When Th3Al2 in P4/mbm (+1.5% biaxial strain in the (001) plane) is calculated with PBEsol, the volume is 26.8 Å³ per atom.
When LiVNCl in P-6m2, no. 187 is calculated with PBEsol, the net moment is 0.09 μB per atom.
We ran PBEsol on Ta3W2C5 in C2/m, no. 12 ((001) plane strained biaxially by -3%) and found that its lattice constant a is 10.03 Å, its lattice constant b is 3.015 Å, its lattice constant c is 7.772 Å, its density is 15.72 g/cm³, its mean distance to the nearest neighbour is 2.147 Å and its shortest distance from Ta to its first shell of neighbours is 2.142 Å.
When Co2PdPtNi2 in P3m1 (-0.8% uniaxial strain along [0001]) is calculated with PBEsol, the net moment is 0.92 μB per atom.
We ran PBEsol on Co2RuSi in Fm-3m, no. 225 and found that its density is 8.861 g/cm³, its mean distance to the nearest neighbour is 2.468 Å, its lattice constant a is 5.700 Å and its mean distance from the Ru site to its 8 nearest neighbours is 2.468 Å.
We ran r2SCAN+rVV10 on InGaNAs in Pmm2, no. 25 and found that its density of states within about 0.2 eV of the Fermi level is 0.220 states/eV per atom and its mean Fermi velocity is 5.154 10⁵ m/s.
When Co3Ni3Cd2C2 in P4mm (+1.5% biaxial strain in the (110) plane) is calculated with LDA, the density of states within about 0.2 eV of the Fermi level is 0.752 states/eV per atom and the largest spin moment on one atom is 0.006 μB.
When CdZn3O4 in Cm, no. 8 (at 12 GPa) is calculated with MACE-MPA-0 (machine-learned potential), the volume is 12.3 Å³ per atom.
When B2 RhFe is calculated with r2SCAN, the net moment is 2.20 μB per atom. In the lab, RhFe (Pm-3m) shows a saturation moment per atom of 1.85 μB (CsCl-type, polycrystal, 52.0 at.% Rh; high-temperature ferromagnetic phase, extrapolated to 0 K, magnetization).
When an ultrathin sheet of Sc2Te3 (uniaxial Δa/a0 = +1%, with a the shortest lattice vector) is calculated with PBE, the lowest optical phonon at the zone centre (negative if imaginary) is 44.99 cm⁻¹.
We ran HSEsol on TiV3O6 in R3, no. 146 ((0001) biaxial strain, ε∥ = +1%, ε⊥ = 0) and found that its largest spin moment on one atom is 1.801 μB.
We ran PET-OMat-S+D3(BJ) (machine-learned potential) on W2Se3Te in Pmc2_1, no. 26 and found that its shear modulus (Hill average) is 33.12 GPa, its Young's modulus (Hill average) is 82.12 GPa, its energy relative to the Pmn21 order is -1.041 meV/atom and its Poisson's ratio (Hill average) is 0.240.